First-principles data

Within PBE, Sn2PbSi (Pmm2) is found to have a heat of formation of 0.24 eV/atom. Within r2SCAN, monoclinic sodium yttrium chloride is found to have a heat of formation of -2.31 eV/atom.